DFT results

* antimony arsenide (#12): r2SCAN+rVV10 formation enthalpy 0.0 eV atom⁻¹
* U2LiO6 (#34): r2SCAN+U shifted to the HSE06 gap threshold energy for direct absorption of 1 per micrometer 2.98 eV, computed onset energy in excess of the band gap Eg 0.03 eV, threshold energy for direct absorption of 10 per micrometer 4.37 eV, direct absorption coefficient at 589 nm 0.00 per μm, η_max of an ideal 0.5 μm thick solar cell (direct transitions only) 1.7 %
* SrCrAsO6 (P312): r2SCAN+U shifted to the HSE06 gap computed onset energy in excess of the band gap Eg 0.02 eV, threshold energy for direct absorption of 10 per micrometer 3.27 eV, direct absorption coefficient at 589 nm 0.00 per μm, η_max of an ideal 0.5 μm thick solar cell (direct transitions only) 18.0 %
* SnPt8Sr3 (#160): DFT-r2SCAN reflectance trough wavelength 740 nm, R at the reflectance dip 52 %
* Y4N2S3 (#15): r2SCAN shifted to the HSE06 gap static index of refraction (electronic only) 2.47, ion-clamped dielectric constant 6.09, refractive index at a wavelength of 589 nm 2.61, Δn(λ → ∞) 0.052, Δn at 589 nm 0.069, threshold energy for direct absorption of 1 per micrometer 2.96 eV
* Bi2ZnSr2 (#36): r2SCAN+rVV10 shifted to the HSE06 gap static index of refraction (electronic only) 3.64, ion-clamped dielectric constant 13.3, refractive index at a wavelength of 589 nm 4.31, Δn(λ → ∞) 0.090, Δn at 589 nm 0.151, threshold energy for direct absorption of 1 per micrometer 0.54 eV
* AlGaZn3 (#186): DFT-r2SCAN worst-axis ρ0λ 8.36 ×10⁻¹⁶ Ω m²
* In2Ba (#74): DFT-r2SCAN reflectivity (450 nm) 62 %, reflectivity (550 nm) 60 %, reflectivity (633 nm) 59 %, reflectivity (650 nm) 59 %